Calculated properties

| Crystal | Case | Functional | Remark | Result |
|---|---|---|---|---|
| the 180° domain wall on (010) in polar orthorhombic (Pca21) ZrO2 | with the tetragonal pattern kept and the polar layers in register, strained across the polar axis by 0% along a and -1.5% along b | PBEsol | not checked against measurements | domain wall energy 338.4 mJ/m²; barrier for rigid one-step wall motion, O staying in its cation tetrahedron 28.6 mJ/m²; ΔP across the wall (O staying in its cation tetrahedron) 114.6 μC/cm2 |
| the 180° domain wall on (10-10) in wurtzite CdSe | the zigzag inversion boundary IDB*, at +3% biaxial strain across the polar axis | HSE06 on r²SCAN+rVV10 geometries | not checked against measurements | domain wall energy 67.3 mJ/m²; energy barrier for domain-wall motion by one step, per unit area 132.0 mJ/m² |
| (31$\bar{4}$0) 180° domain wall in wurtzite LiI | IDB* wall with one kink per 3.5 unit cells, moving by kink propagation, -3% biaxial strain in the basal plane | PBEsol | not checked against measurements | domain wall energy 34.4 mJ/m²; energy barrier for domain-wall motion by one step, per unit area 20.5 mJ/m²; polarization change across the domain wall 49.8 μC/cm2 |
| (21$\bar{3}$0) 180° domain wall in wurtzite SiC | IDB* wall with one kink per 2.5 unit cells, moving by kink propagation, -4% biaxial strain in the basal plane | PBEsol | not checked against measurements | domain wall energy 649.9 mJ/m²; energy barrier for domain-wall motion by one step, per unit area 454.7 mJ/m²; polarization change across the domain wall 420.9 μC/cm2 |
| 180° domain wall on (100) in polar orthorhombic (Pca21) HfO$_2$ | tetragonal pattern, in-register polar layers, -2% biaxial strain perpendicular to the polar axis | r2SCAN | not checked against measurements | domain wall energy 299.6 mJ/m²; barrier for rigid one-step wall motion, O staying in its cation tetrahedron 89.8 mJ/m²; ΔP across the wall (O staying in its cation tetrahedron) 117.5 μC/cm2 |
| (21$\bar{3}$0) 180° domain wall in wurtzite AlP | IDB* domain wall, kink-to-kink distance 2½ cells, elementary step carried by the kinks already present | r²SCAN+rVV10 | not checked against measurements | domain wall energy 244.6 mJ/m²; energy barrier for domain-wall motion by one step, per unit area 164.7 mJ/m²; field for barrierless sideways motion of the domain wall as a whole at T = 0 K 32 MV/cm; polarization change across the domain wall 184.6 μC/cm2 |
| (10$\bar{1}$0) 180° domain wall in wurtzite Al$_{0.667}$Zn$_{0.167}$Ti$_{0.167}$N | zigzag-type IDB*, one random solid-solution snapshot, N = 216 sites | r²SCAN+rVV10 | not checked against measurements | domain wall energy 206 mJ/m²; mean barrier for sideways motion of the flat domain wall by one step 382 mJ/m² |
| (10$\bar{1}$0) 180° domain wall in wurtzite Al$_{0.926}$Zn$_{0.037}$Ti$_{0.037}$N | zigzag-type IDB*, one random solid-solution snapshot, N = 216 sites | LDA on r²SCAN+rVV10 geometries | not checked against measurements | domain wall energy 243 mJ/m²; mean barrier for sideways motion of the flat domain wall by one step 473 mJ/m² |
| (11$\bar{2}$0) 180° domain wall in wurtzite GaN | armchair IDB | PBEsol | not checked against measurements | domain wall energy 371.5 mJ/m²; energy barrier for domain-wall motion by one step, per unit area 304.1 mJ/m²; polarization change across the domain wall 267.6 μC/cm2 |
| (11$\bar{2}$0)-oriented 180° wall in LiNbO$_3$ (R3c) | Y-type domain wall, biaxial strain of +3% (⊥ c) | PBEsol | not checked against measurements | domain wall energy 128.2 mJ/m²; polarization change across the domain wall 151.5 μC/cm2 |
| the 180° domain wall on (010) in polar orthorhombic (Pca21) Hf0.875Ti0.125O2 | with the tetragonal pattern kept and the polar layers in register, one random arrangement of 216 sites | r²SCAN+rVV10 | not checked against measurements | domain wall energy 309 mJ/m²; mean barrier for the wall to move one step, held flat (with oxygen staying in its cation tetrahedron) 90 mJ/m² |
| the 180° domain wall on (21-30) in wurtzite MgSe | an IDB* with a kink every 2½ cells, whose step moves those kinks, at -3% biaxial strain across the polar axis | r²SCAN+rVV10 | not checked against measurements | domain wall energy 122.9 mJ/m²; energy barrier for domain-wall motion by one step, per unit area 85.4 mJ/m²; field for barrierless sideways motion of the domain wall as a whole at T = 0 K 24 MV/cm; polarization change across the domain wall 112.4 μC/cm2 |
| the 180° domain wall on (110) in polar orthorhombic (Pca21) Hf0.5Zr0.5O2 | with the tetragonal pattern reversed and the polar layers in register, cations ordered in planes that alternate along c | PBEsol | not checked against measurements | domain wall energy 159.8 mJ/m²; wall-migration energy barrier for a single step of the entire wall, with O moving across the cation plane 50.5 mJ/m²; ΔP across the domain wall (oxygen crossing the cation plane) 134.1 μC/cm2 |
| (11$\bar{2}$0) 180° domain wall in wurtzite Al$_{0.750}$Mg$_{0.125}$Hf$_{0.125}$N | (11-20) armchair IDB, one 240-site random-alloy cell | PBEsol on r²SCAN+rVV10 geometries | not checked against measurements | domain wall energy 254 mJ/m²; mean barrier for sideways motion of the flat domain wall by one step 176 mJ/m² |
| (10$\bar{1}$0) 180° domain wall in wurtzite Al$_{0.574}$Sc$_{0.213}$Y$_{0.213}$N | zigzag-type IDB*, one random solid-solution snapshot, N = 216 sites | r²SCAN on r²SCAN+rVV10 geometries | not checked against measurements | domain wall energy 177 mJ/m²; mean barrier for sideways motion of the flat domain wall by one step 234 mJ/m² |
| the 180° domain wall on (21-30) in wurtzite CuI | an IDB* with a kink every 2½ cells, whose step moves those kinks, at -3% biaxial strain across the polar axis | LDA on r²SCAN+rVV10 geometries | not checked against measurements; a lower form on the path isn't counted | domain wall energy -32.4 mJ/m² |
| the 180° domain wall on (11-20) in wurtzite Al0.917Y0.083N | the armchair inversion boundary, one random arrangement of 240 sites | r²SCAN+rVV10 | not checked against measurements | domain wall energy 246 mJ/m²; mean barrier for sideways motion of the flat domain wall by one step 272 mJ/m² |
| the 180° domain wall on (31-40) in wurtzite AlN | an IDB* with a kink every 3½ cells, whose step moves those kinks, at +2% biaxial strain across the polar axis | HSE06 on r²SCAN+rVV10 geometries | not checked against measurements | domain wall energy 249.6 mJ/m²; energy barrier for domain-wall motion by one step, per unit area 117.5 mJ/m² |
| (10$\bar{1}$0) 180° domain wall in wurtzite Al$_{0.833}$Yb$_{0.167}$N | zigzag-type IDB*, one random solid-solution snapshot, N = 216 sites | HSE06 on r²SCAN+rVV10 geometries | not checked against measurements | domain wall energy 190 mJ/m²; mean barrier for sideways motion of the flat domain wall by one step 488 mJ/m² |
| (11$\bar{2}$0) 180° domain wall in wurtzite CdS | inversion domain boundary of armchair type, +3% equibiaxial strain ⊥ c | PBEsol | not checked against measurements | domain wall energy 91.9 mJ/m²; energy barrier for domain-wall motion by one step, per unit area 73.5 mJ/m²; polarization change across the domain wall 96.1 μC/cm2 |
| (11$\bar{2}$0) 180° domain wall in wurtzite Al$_{0.917}$Sc$_{0.083}$N | (11-20) armchair IDB, one 240-site random-alloy cell | r²SCAN+rVV10 | not checked against measurements | domain wall energy 268 mJ/m²; mean barrier for sideways motion of the flat domain wall by one step 280 mJ/m² |
| (11$\bar{2}$0) 180° domain wall in wurtzite Al$_{0.500}$Mg$_{0.250}$Ti$_{0.250}$N | (11-20) armchair IDB, one 240-site random-alloy cell | LDA on r²SCAN+rVV10 geometries | not checked against measurements | domain wall energy 206 mJ/m²; mean barrier for sideways motion of the flat domain wall by one step 145 mJ/m² |
| the 180° domain wall on (31-40) in wurtzite MgS | an IDB* with a kink every 3½ cells, whose step moves those kinks | LDA on r²SCAN+rVV10 geometries | not checked against measurements | domain wall energy 99.6 mJ/m²; energy barrier for domain-wall motion by one step, per unit area 47.8 mJ/m² |
| the 180° domain wall on (10-10) in wurtzite Zn0.750Ca0.250O | the zigzag inversion boundary IDB*, one random arrangement of 216 sites | r²SCAN on r²SCAN+rVV10 geometries | not checked against measurements | domain wall energy 95 mJ/m²; mean barrier for sideways motion of the flat domain wall by one step 163 mJ/m² |